DFT results

Cu3Fe(PO4)4 (Pm, no. 6)
functional: r2SCAN+U
3d-projected local density of states at the Fermi level per eV per copper atom: 0.11
3d-projected local density of states at the Fermi level per eV per iron atom: 0.063
3p-projected local density of states at the Fermi level per eV per phosphorus atom: 0.003
2p-projected local density of states at the Fermi level per eV per oxygen atom: 0.19

Ca2Ag2In (C2/c, no. 15)
functional: r²SCAN
3d-projected local density of states at the Fermi level per eV per calcium atom: 0.44
4d-projected local density of states at the Fermi level per eV per silver atom: 0.055
5s-projected local density of states at the Fermi level per eV per indium atom: 0.021
5p-projected local density of states at the Fermi level per eV per indium atom: 1.06

Y4CCl6 (Pbam, no. 55)
functional: r2SCAN+rVV10
4d-projected local density of states at the Fermi level per eV per yttrium atom: 0.74
2p-projected local density of states at the Fermi level per eV per carbon atom: 0.043
3p-projected local density of states at the Fermi level per eV per chlorine atom: 0.038

Y2CrPt4Ge3 (P-4m2, no. 115)
functional: r²SCAN
4d-projected local density of states at the Fermi level per eV per yttrium atom: 0.83
3d-projected local density of states at the Fermi level per eV per chromium atom: 0.69
5d-projected local density of states at the Fermi level per eV per platinum atom: 0.39
4s-projected local density of states at the Fermi level per eV per germanium atom: 0.039
4p-projected local density of states at the Fermi level per eV per germanium atom: 0.39

TiTaFe4 (F-43m, no. 216)
functional: r²SCAN
3d-projected local density of states at the Fermi level per eV per titanium atom: 0.71
5d-projected local density of states at the Fermi level per eV per tantalum atom: 0.76
3d-projected local density of states at the Fermi level per eV per iron atom: 0.51

Na2HgIn3 (Pmm2, no. 25)
functional: r²SCAN
5d-projected local density of states at the Fermi level per eV per mercury atom: 0.015
5s-projected local density of states at the Fermi level per eV per indium atom: 0.046
5p-projected local density of states at the Fermi level per eV per indium atom: 0.52

Zr3C2N (I4/mmm, no. 139)
functional: r²SCAN
4d-projected local density of states at the Fermi level per eV per zirconium atom: 0.27
2p-projected local density of states at the Fermi level per eV per carbon atom: 0.13
2p-projected local density of states at the Fermi level per eV per nitrogen atom: 0.10

WFe4Al5 (P4/mmm)
functional: r²SCAN
5d-projected local density of states at the Fermi level per eV per tungsten atom: 0.59
3d-projected local density of states at the Fermi level per eV per iron atom: 0.56
3p-projected local density of states at the Fermi level per eV per aluminum atom: 0.12